Simulation summary

We ran r²SCAN on Cs2Ba2(CO3)3 (I213) and found that its conduction-band effective mass is 1.50 m₀.